Hf2Ti2CN3 (space group Pmm2), +3.6% [010]/[001] shear strain by MACE-MPA-0 (machine-learned potential) → E_strain 6.272 meV atom⁻¹, shear stress 5.160 GPa
GaSe, two-dimensional crystal, biaxial in-plane strain ε = +1.5% by DFT (PBEsol) → E_strain 3.441 meV atom⁻¹, average in-plane stress (tensile positive) 1.313 N/m
nevskite (BiSe) (space group P-3m1), biaxially strained by -0.8% in the (0001) plane by PBE+D3(BJ) → E_strain 0.921 meV atom⁻¹, mean in-plane normal stress in the tension-positive convention -0.610 GPa
Ti4CN3 (space group C2/m), biaxially strained by +0.75% in the (001) plane by GFN1-xTB (tight binding) → E_strain 1.571 meV atom⁻¹, mean in-plane normal stress in the tension-positive convention 2.945 GPa